Calculated properties

DFT-PBEsol run on InAl2PAs2 (space group P3m1, No. 156), neutral arsenic-on-indium antisite defect (next to 3 As and 1 P), 48-atom simulation cell, with respect to the elemental phases finished: formation energy = 1.3 eV
DFT-r2SCAN run on ordered ZnSe0.125Te0.875 (space group Cm, No. 8), neutral zinc vacancy (site 4 of 6), 32-atom simulation cell, with respect to the elemental phases (remark: doubtful) finished: formation energy = 2.5 eV
DFT-PBEsol run on GaAl7As8 (space group Amm2), neutral Al vacancy (site 2 of 4), 64-atom cell, from the pure elements (remark: doubtful) finished: formation energy = 4.1 eV
r²SCAN+rVV10 run on scandium nickel aluminum oxide ScNiAlO4 (space group Imma, No. 74), neutral aluminum vacancy, 28-atom simulation cell, with respect to the elemental phases (remark: not the ground state) finished: formation energy = 10.3 eV
PET-OMat-S (machine-learned potential) run on intermetallic Fe2Co3Pt (space group P4/mmm, No. 123), neutral cobalt vacancy (14-fold site), 24-atom simulation cell, with respect to the elemental phases finished: formation energy = 1.7 eV
DFT-r2SCAN run on ordered Sn0.25Si0.25Ge0.5 (space group Pmc2_1, No. 26), neutral silicon-on-germanium antisite defect (site 2 of 2), 32-atom simulation cell, with respect to the elemental phases finished: formation energy = 0.1 eV
r²SCAN+SOC run on intermetallic NiAuAgIn2 (space group P3m1, No. 156), neutral silver-on-indium antisite defect (next to 3 Ag, 3 Au, 3 In and 2 Ni), 30-atom simulation cell, with respect to the elemental phases (remark: doubtful: it includes the strain energy of another functional's geometry) finished: formation energy = 0.6 eV
DFT-r2SCAN run on titanium aluminum boride Ti3AlB4 (space group Pmmm, No. 47), neutral titanium vacancy (12-fold site), 32-atom simulation cell, with respect to the elemental phases finished: formation energy = 5.4 eV
DFT (LDA) run on ordered PbS0.75Se0.25 (space group R-3m, No. 166), neutral sulfur vacancy (site 2 of 2), 32-atom simulation cell, with respect to the elemental phases (remark: doubtful: it includes the strain energy of another functional's geometry) finished: formation energy = 2.6 eV
SCAN+rVV10 run on scandium gallium aluminum nitride ScGa2AlN4 (space group Cmmm, No. 65), neutral aluminum vacancy, 32-atom simulation cell, with respect to the elemental phases (remark: doubtful: it includes the strain energy of another functional's geometry) finished: formation energy = 9.0 eV
DFT-r2SCAN run on Cs2Sn2O3 (space group R-3m), neutral O vacancy, 28-atom cell, from the pure elements finished: formation energy = 4.1 eV
DFT-HSE06 run on Zr6NO (space group P-31c, No. 163), neutral nitrogen vacancy, 32-atom simulation cell, with respect to the elemental phases (remark: doubtful: it includes the strain energy of another functional's geometry) finished: formation energy = 4.0 eV
r²SCAN+rVV10 run on MoCo2Al (space group P4/mmm), neutral Al vacancy, 32-atom cell, from the pure elements finished: formation energy = 3.6 eV
r²SCAN+SOC run on RuCoCu2Al6 (space group P3m1), neutral Al vacancy (site 4 of 6), 40-atom cell, from the pure elements finished: formation energy = 3.1 eV
DFT-PBEsol run on intermetallic MgHfRh4Zn2 (space group P4/mmm, No. 123), neutral zinc vacancy (site 2 of 2), 32-atom simulation cell, with respect to the elemental phases finished: formation energy = 3.1 eV
DFT (LDA) run on intermetallic Ti3Pd4 (space group R-3, No. 148), neutral titanium-on-palladium antisite defect (14-fold site), 28-atom host supercell, Pd-rich regime (remark: doubtful: it includes the strain energy of another functional's geometry) finished: formation energy = 2.0 eV